| crystal | symmetry | case | method | remark | result |
|---|---|---|---|---|---|
| Pt2Sr3O6 | C2/c | n-type carriers | HSE06 + spin-orbit coupling | The electrons are so heavy that they may hop rather than move in bands, which the calculation assumes | (PF/τ)_max (300 K) 13 ×10¹⁰ W/(m K² s); (PF/τ)_max (600 K) 16 ×10¹⁰ W/(m K² s); (PF/τ)_max (900 K) 15 ×10¹⁰ W/(m K² s) |
| LaGeSbO6 | P312 | temperature: 600 K | r2SCAN | - | lattice thermal conductivity κL 4.6 W m-1 K-1; lattice thermal conductivity κl in the absence of isotopic disorder 4.6 W m-1 K-1; lattice contribution to the thermal conductivity with 100 nm grains 3.7 W m-1 K-1; lattice heat diffusivity 1.6 mm²/s; CV/V 2.87 MJ/(m³ K); anharmonic linewidth/frequency (heat-capacity-weighted, %) 2.6 |
| In2CuAgTe2Se2 | C2 | - | r2SCAN + spin-orbit coupling | The undoped crystal's own electrons and holes change the coefficient by 10 μV/K or more up to 10¹⁸ per cm³ at 300 K, up to 10¹⁹ at 600 K and up to 10²⁰ at 900 K, and the second set's often at heavier doping and lower temperature too. Those values, of which some even have their sign reversed, hang on the gap, and on giving electrons and holes the same relaxation time. r2SCAN usually makes a gap too narrow. HSE06 gives these bands a gap of 0.65 eV | relaxation-time-normalized electrical conductivity of the undoped crystal at 300 K 0.057 ×10¹⁸ per Ω m s; relaxation-time-normalized electrical conductivity of the undoped crystal at 600 K 0.53 ×10¹⁸ per Ω m s; relaxation-time-normalized electrical conductivity of the undoped crystal at 900 K 1.4 ×10¹⁸ per Ω m s |
| cubic K2CsSb | - | - | r2SCAN and r2SCAN+rVV10 | - | static dielectric constant κ 13.3 |